Calculated properties

[transition-state theory on r2SCAN+rVV10] a-Al2O3 (7.2 OH/nm²), reaction O-H* + MoCl5 → O-MoCl4* + HCl at a full inhibitor layer of butylsilane (bound by SiH3(nBu) + H* → SiC4H11* + H2; 2.7 per nm²), 1.11 nm² periodic slab, gas held at 10 Pa (remark: not checked against measurements; an unconfirmed saddle; one patch of a glass that a learned potential made; the separated products may be too high; the slab has a lower form; with estimated vibrations): log10 of the net turnover frequency in s⁻¹ at 250 °C, neglecting competing reactions = -5.1, log10 of the net turnover frequency in s⁻¹ at 400 °C, neglecting competing reactions = -4.5, log10 of the net turnover frequency in s⁻¹ at 550 °C, neglecting competing reactions = -4.1
[transition-state theory on r2SCAN+rVV10] amorphous SiO2 with 4.1 OH per nm², reaction O-[C3H9Si]* + MoO2Br2 → O-MoO2Br* + [C3H9Si]Br at a full inhibitor layer of (dimethylamino)trimethylsilane (bound by SiMe3(NMe2) + H* → SiC3H9* + C2H7N; 2.8 per nm²), less one molecule per cell,, 1.45 nm² cell, gas at 10 Pa (remark: not checked against measurements; one patch of a glass that a learned potential made; the slab has a lower form; with estimated vibrations): log10 of the net turnover frequency in s⁻¹ at 250 °C, neglecting competing reactions = -10.9, log10 of the net turnover frequency in s⁻¹ at 400 °C, neglecting competing reactions = -8.6, log10 of the net turnover frequency in s⁻¹ at 550 °C, neglecting competing reactions = -7.1
[transition-state theory on optB88-vdW//r2SCAN+rVV10] bare W(110), reaction Mo(cht)(CO)3 → C10H7MoO3* + H* (by C-H scission; Mo(cht)(CO)3 = tricarbonyl(cycloheptatriene)molybdenum) at a full inhibitor layer of trimethoxy(propyl)silane (bound by Si(nPr)(OMe)3 → SiC5H13O2* + CH2O* + ½ H2; 2.0 per nm²), 1.48 nm² cell, gas at 10 Pa (remark: not checked against measurements; a product has no bond to the surface, and might desorb; an unconfirmed saddle; the inhibitors move aside, over an unknown barrier; with estimated vibrations): log10 of the net turnover frequency in s⁻¹ at 150 °C, neglecting competing reactions = -16.4, log10 of the net turnover frequency in s⁻¹ at 250 °C, neglecting competing reactions = -14.1, log10 of the net turnover frequency in s⁻¹ at 350 °C, neglecting competing reactions = -12.6
[transition-state theory on r2SCAN+rVV10] clean Co(0001), reaction MoCl5 → MoCl4* + Cl* at a full inhibitor layer of bis(dimethylamino)dimethylsilane (bound by SiMe2(NMe2)2 → SiC6H17N2* + ½ H2; 0.7 per nm²), 1.47 nm² periodic slab, gas held at 10 Pa (remark: not checked against measurements; other bonds change too; with estimated vibrations): log10 of the net turnover frequency in s⁻¹ at 250 °C, neglecting competing reactions = 4.1, log10 of the net turnover frequency in s⁻¹ at 400 °C, neglecting competing reactions = 4.1, log10 of the net turnover frequency in s⁻¹ at 550 °C, neglecting competing reactions = 4.0
[transition-state theory on optB88-vdW//r2SCAN+rVV10] amorphous Si3N4, surface groups: 4.3 NH2/nm² + 4.3 NH/nm², reaction N-H* + HfCl4 → N-HfCl3* + HCl at a full inhibitor layer of 1,2-ethanedithiol (bound by ethanedithiol + NH2* → C2H5S2* + NH3; 3.4 per nm²), less one molecule per cell,, 1.16 nm² periodic slab, gas held at 10 Pa (remark: not checked against measurements; a lower path may exist; an unconfirmed saddle; its edge-sharing tetrahedra may be unusually reactive; one patch of a glass that a learned potential made; other bonds change too; the reference layer relaxed to a lower form; the slab has a lower form; with estimated vibrations): log10 of the net turnover frequency in s⁻¹ at 150 °C, neglecting competing reactions = -5.5, log10 of the net turnover frequency in s⁻¹ at 250 °C, neglecting competing reactions = -4.1, log10 of the net turnover frequency in s⁻¹ at 350 °C, neglecting competing reactions = -3.7
[transition-state theory on ωB97M-V//r2SCAN+rVV10] amorphous MoO3 with 4.1 OH per nm² (a model of molybdenum's native oxide), reaction C3H9Si* + H2O → C3H10OSi + H* at a full inhibitor layer of (dimethylamino)trimethylsilane (bound by SiMe3(NMe2) + H* → SiC3H9* + C2H7N; 2.7 per nm²), 1.46 nm² cell, gas at 10 Pa (remark: r2SCAN+rVV10 missed its lab check on layers' densities and losses; an approximate top, which may be no true saddle; one patch of a glass that a learned potential made; the loss may only thin the layer; with estimated vibrations): log10 of the net turnover frequency in s⁻¹ at 150 °C, neglecting competing reactions = -9.9, log10 of the net turnover frequency in s⁻¹ at 250 °C, neglecting competing reactions = -7.9, log10 of the net turnover frequency in s⁻¹ at 350 °C, neglecting competing reactions = -6.5, log10 of the net turnover frequency in s⁻¹ at 450 °C, neglecting competing reactions = -5.5
[transition-state theory on optB88-vdW//r2SCAN+rVV10] bare C54-TiSi2(001) slab, reaction Hf(NMe2)4 → C8H23HfN4* + H* (by C-H scission; Hf(NMe2)4 = tetrakis(dimethylamido)hafnium) at a full inhibitor layer of bis(dimethylamino)dimethylsilane (bound by SiMe2(NMe2)2 → SiC4H12N* + C2H6N*; 1.3 per nm²), 1.57 nm² periodic slab, gas held at 10 Pa (remark: not checked against measurements; a product has no bond to the surface, and might desorb; assumes that the H is carried off; the slab has a lower form; with estimated vibrations): log10 of the net turnover frequency in s⁻¹ at 150 °C, neglecting competing reactions = -15.9, log10 of the net turnover frequency in s⁻¹ at 250 °C, neglecting competing reactions = -14.2, log10 of the net turnover frequency in s⁻¹ at 350 °C, neglecting competing reactions = -13.1
[transition-state theory on rev-vdW-DF2//r2SCAN+rVV10] clean Ru(0001), reaction HfCl4 → HfCl3* + Cl* at a full inhibitor layer of benzotriazole (bound by benzotriazole → C6H5N3*; 1.9 per nm²), 1.57 nm² periodic slab, gas held at 10 Pa (remark: not checked against measurements; the product can fall back, so it assumes a further step that takes 1 s; with estimated vibrations): log10 of the net turnover frequency in s⁻¹ at 150 °C, neglecting competing reactions = -1.5, log10 of the net turnover frequency in s⁻¹ at 250 °C, neglecting competing reactions = -1.1, log10 of the net turnover frequency in s⁻¹ at 350 °C, neglecting competing reactions = -0.8
[transition-state theory on r2SCAN+rVV10] clean Cu(111), reaction [C4H4N]* + HfCp(NMe2)3 → NMe2* + [C4H4N]Hf(C5H5)(NMe2)2* (HfCp(NMe2)3 = (cyclopentadienyl)tris(dimethylamido)hafnium) at a full inhibitor layer of pyrrole (bound by pyrrole → C4H4N* + ½ H2; 4.0 per nm²), 1.48 nm² periodic slab, gas held at 10 Pa (remark: not checked against measurements; a surface atom is drawn up, over an unknown barrier; from a constrained structure, not a true saddle; the product can fall back, so it assumes a further step that takes 1 s; with estimated vibrations): log10 of the net turnover frequency in s⁻¹ at 150 °C, neglecting competing reactions = -17.9, log10 of the net turnover frequency in s⁻¹ at 250 °C, neglecting competing reactions = -17.5, log10 of the net turnover frequency in s⁻¹ at 350 °C, neglecting competing reactions = -17.1
[transition-state theory on rev-vdW-DF2//r2SCAN+rVV10] pristine (100) surface of TiN, reaction WF6 → WF5* + F* at a full inhibitor layer of bis(dimethylamino)dimethylsilane (bound by SiMe2(NMe2)2 → SiC4H12N* + C2H6N*; 1.1 per nm²), less one molecule per cell,, 1.78 nm² periodic slab, gas held at 10 Pa (remark: not checked against measurements; its electronic state is in doubt; with estimated vibrations): log10 of the net turnover frequency in s⁻¹ at 250 °C, neglecting competing reactions = 4.1, log10 of the net turnover frequency in s⁻¹ at 400 °C, neglecting competing reactions = 4.1, log10 of the net turnover frequency in s⁻¹ at 550 °C, neglecting competing reactions = 4.0
[transition-state theory on rev-vdW-DF2//r2SCAN+rVV10] clean Pt(111), reaction MoO2Cl2 → MoO2Cl* + Cl* at a full inhibitor layer of 3-hexyne (bound by hexyne → C6H9* + ½ H2; 3.0 per nm²), less one molecule per cell,, 1.67 nm² periodic slab, gas held at 10 Pa (remark: not checked against measurements; from a constrained structure, not a true saddle; the product can fall back, so it assumes a further step that takes 1 s; with estimated vibrations): log10 of the net turnover frequency in s⁻¹ at 250 °C, neglecting competing reactions = -3.0, log10 of the net turnover frequency in s⁻¹ at 400 °C, neglecting competing reactions = -5.3, log10 of the net turnover frequency in s⁻¹ at 550 °C, neglecting competing reactions = -6.7
[transition-state theory on optB88-vdW//r2SCAN+rVV10] a-WO3 with 4.1 OH/nm² (W native oxide model), reaction [C2H3O2]* + Ru(EtCp)2 → EtCp* + [C2H3O2]Ru(EtCp) (Ru(EtCp)2 = bis(ethylcyclopentadienyl)ruthenium) at a full inhibitor layer of acetic acid (bound by AcOH + OH* → C2H3O2* + H2O; 3.4 per nm²), less one molecule per cell,, 1.46 nm² periodic slab, gas held at 10 Pa (remark: not checked against measurements; a higher saddle may lie on the way; an inhibitor lifts off the surface, over an unknown barrier; from a constrained structure, not a true saddle; its electronic state is in doubt; may be too low, as electrons probably enter the slab's coarsely sampled conduction band; one patch of a glass that a learned potential made; with estimated vibrations): log10 of the net turnover frequency in s⁻¹ at 150 °C, neglecting competing reactions = -29.4, log10 of the net turnover frequency in s⁻¹ at 250 °C, neglecting competing reactions = -23.0, log10 of the net turnover frequency in s⁻¹ at 350 °C, neglecting competing reactions = -18.8
[transition-state theory on r2SCAN+rVV10] clean Mo(110), reaction PhNMe2 → C8H10N* + H* (by C-H scission; PhNMe2 = N,N-dimethylaniline), 1.12 nm² periodic slab, gas held at 10 Pa (remark: this method missed its lab check on sticking probabilities): log10 of the net turnover frequency in s⁻¹ at 150 °C, neglecting competing reactions = 4.3, log10 of the net turnover frequency in s⁻¹ at 250 °C, neglecting competing reactions = 4.3, log10 of the net turnover frequency in s⁻¹ at 350 °C, neglecting competing reactions = 4.3, log10 of the net turnover frequency in s⁻¹ at 450 °C, neglecting competing reactions = 4.3
[transition-state theory on ωB97M-V//r2SCAN+rVV10] a-HfO2 (6.7 OH/nm²), reaction [C6H13S]* + Hf(NMe2)4 → NMe2* + [C6H13S]Hf(NMe2)3 (Hf(NMe2)4 = tetrakis(dimethylamido)hafnium) at a full inhibitor layer of hexanethiol (bound by HexSH + OH* → C6H13S* + H2O; 4.2 per nm²), less one molecule per cell,, 1.19 nm² periodic slab, gas held at 10 Pa (remark: not checked against measurements; from a constrained structure, not a true saddle; in the adsorbed product the ligand only bridges to the surface; one patch of a glass that a learned potential made; the constraint may raise the top; the separated products may be too high; with estimated vibrations): log10 of the net turnover frequency in s⁻¹ at 150 °C, neglecting competing reactions = -5.3, log10 of the net turnover frequency in s⁻¹ at 250 °C, neglecting competing reactions = -5.4, log10 of the net turnover frequency in s⁻¹ at 350 °C, neglecting competing reactions = -5.4
[transition-state theory on r2SCAN+rVV10] 4H-SiC(0001), with one OH on each top Si atom, reaction OH* + aniline → NHPh* + H2O, 0.98 nm² cell, gas at 10 Pa (remark: this method missed its lab check on sticking probabilities; a higher saddle may lie on the way; an unconfirmed saddle; on the hexagonally stacked one of this polytype's two terraces; with estimated vibrations): log10 of the net turnover frequency in s⁻¹ at 150 °C, neglecting competing reactions = -33.7, log10 of the net turnover frequency in s⁻¹ at 250 °C, neglecting competing reactions = -27.3, log10 of the net turnover frequency in s⁻¹ at 350 °C, neglecting competing reactions = -22.9, log10 of the net turnover frequency in s⁻¹ at 450 °C, neglecting competing reactions = -19.7
[transition-state theory on optB88-vdW//r2SCAN+rVV10] amorphous TiO2 with 4.1 OH per nm², reaction O-H* + Ru(EtCp)2 → O-Ru(EtCp)* + EtCpH (Ru(EtCp)2 = bis(ethylcyclopentadienyl)ruthenium) at a full inhibitor layer of acetic acid (bound by AcOH + OH* → C2H3O2* + H2O; 4.1 per nm²), less one molecule per cell,, 1.46 nm² cell, gas at 10 Pa (remark: not checked against measurements; an unconfirmed saddle; one patch of a glass that a learned potential made; the separated products may be too high; with estimated vibrations): log10 of the net turnover frequency in s⁻¹ at 150 °C, neglecting competing reactions = -12.1, log10 of the net turnover frequency in s⁻¹ at 250 °C, neglecting competing reactions = -9.6, log10 of the net turnover frequency in s⁻¹ at 350 °C, neglecting competing reactions = -8.3